Simulation summary

With r2SCAN, we obtain for an O vacancy with added 2 H near the interface of nitrided SiO2 on the polar faces of 4H-SiC (0.9 Å into the amorphous SiO2 from interface 1, the Si face, (0001), of 4H-SiC against nitrided SiO2) (remark: one site in one model; one charge is only metastable; the passivant doesn't stay bonded at the defect; the same calculation in HSE06 missed its lab check) a trap energy E_T − E_V for the +4/+3 transition, with E_V of 4H-SiC of -0.62 eV, a trap energy E_T − E_V for the +4/+2 transition, with E_V of 4H-SiC of -1.85 eV and a trap energy E_T − E_V for the +3/+2 transition, with E_V of 4H-SiC of -3.08 eV.